Simulation summary

## I-transfer step from adsorbed MoOI2 to the Mo(111) surface, MoOI2* → MoOI* + I*
RPBE//rev-vdW-DF2 results
remark: this method puts whole depositions too far uphill; a bond is so stretched that an adsorbate may be little more than its pieces
reaction energy with each species adsorbed separately: -0.42 eV

## reaction Ti(CH3CH(CH3)O)(NH3)* → Ti(CH3CH(CH3)O)* + NH3* on N/Ti-terminated TiN(100)
r2SCAN+rVV10//rev-vdW-DF2 results
remark: this method puts whole depositions too far uphill
reaction energy with each species adsorbed separately: 0.22 eV

## a-HfO2 slab with 6.7 surface OH per nm², reaction [C5H7O2]* + Hf(NEtMe)4 → NEtMe* + [C5H7O2]Hf(NEtMe)3* (Hf(NEtMe)4 = tetrakis(ethylmethylamido)hafnium) at a full inhibitor layer of acetylacetone (enol) (bound by Hacac + OH* → C5H7O2* + H2O; 3.3 per nm²), 1.19 nm² periodic slab, gas held at 10 Pa
transition-state theory on optB88-vdW//r2SCAN+rVV10 results
remark: not checked against measurements; a higher saddle may lie on the way; an unconfirmed saddle; crowded by its periodic images; one patch of a glass that a learned potential made; with estimated vibrations
log10 of the first-order rate constant for reaction of the adsorbed species, in s⁻¹, at 250 °C: -14.0

## the gas-phase dissociative ionization e⁻ + PH2(SiH3) → PH2⁺ + SiH3 + 2 e⁻
CCSD(T)//ωB97X-D3(BJ) results
remark: not checked against measurements
thermochemical onset at 0 K: 12.77 eV

## gas-phase ligand exchange between WF6 and Al(CH3)2Cl to form WClF5 and Al(CH3)2F
transition-state theory with Eckart tunneling on PBE0-D3(BJ)//ωB97X-D3(BJ) (ωB97X-V for some structures) results
remark: not checked against measurements
log₁₀[k∞(100 °C)/(cm³ molec⁻¹ s⁻¹)]: -19.1
log₁₀[k∞(200 °C)/(cm³ molec⁻¹ s⁻¹)]: -18.1
log₁₀[k∞(300 °C)/(cm³ molec⁻¹ s⁻¹)]: -17.5
log₁₀[k∞(400 °C)/(cm³ molec⁻¹ s⁻¹)]: -17.0

## beta-silicon nitride, interstitial Cr diffusion, path: the lowest for long-range travel along one line, charge +1
GGA-PBEsol results
remark: not checked against measurements
migration energy ΔEm: 0.17 eV
volume of migration, defined as +∂Em/∂p: 0.1 Å³

## pristine α-Al2O3(0001), ordered monolayer of the thiol C11H22S (R-SH → RS* + H*, R = undec-10-enyl, H* on a surface anion)
rev-vdW-DF2 results
remark: not checked against measurements; a small difference, which magnifies errors
ΔE per added molecule (2.56 → 3.41 molecules/nm², ΔE < 0 favorable): -2.0 eV
ΔE per added molecule (3.41 → 5.11 molecules/nm², ΔE < 0 favorable): -2.2 eV

## reaction of TiBr4 with SiH2Cl2 to form Ti(SiHCl2)Br3 and HBr in the gas phase
transition-state theory with Eckart tunneling on PBE0-D3(BJ)//ωB97X-D3(BJ) results
remark: not checked against measurements
log₁₀[k∞(100 °C)/(cm³ molec⁻¹ s⁻¹)]: -38.1
log₁₀[k∞(200 °C)/(cm³ molec⁻¹ s⁻¹)]: -33.0
log₁₀[k∞(300 °C)/(cm³ molec⁻¹ s⁻¹)]: -29.6
log₁₀[k∞(400 °C)/(cm³ molec⁻¹ s⁻¹)]: -27.2

## Ru_Hf defect in a free-standing 1T-HfS2 monolayer
r2SCAN+rVV10+SOC results
remark: such values missed their lab check
transition level ε(-1/-2) measured from the VBM: 1.40 eV
transition level ε(-1/-2) measured down from the CBM: 0.16 eV
vacuum-referenced (-1/-2) charge transition level: -5.24 eV

## gaseous nBu, name: butyl radical
ωB97X-D3(BJ) results
zero-point energy EZP: 3.196 eV

## oxygen-deficient Mg-doped rutile TiO2 (1 Ti-site Mg and 1 O vacancy in 8 f.u.), single-domain (110) thin film coherent with SnO2, at 0 K and constant strain, energetically preferred among sampled configurations, P1 structure, axes a ≤ b of the rutile parent cell
GGA-PBEsol results
remark: the same calculation in r2SCAN+rVV10 missed its lab check; for one orientation of the dopants; the cell is polar, so this may be a frozen ferroelectric's response; undoped rutile TiO2 comes out much too soft
large-signal εr (E ⊥ film plane, ±1 MV/cm): 32.9
induced polarization along the film normal at E = 1 MV/cm (stiffer bias polarity): 2.82 μC/cm²
energy-storage density W at 1 MV/cm normal to the film in the stiffer sense: 1.41 J/cm³

## (Be, Sn)-codoped w-AlN with Be on 8.33% and Sn on 8.33% of cation sites, fully relaxed, single Al40Be4Sn4N48 SQS
HSE06 results
remark: this method missed its lab check
calculated E_gap (counting any defect levels): 3.97 eV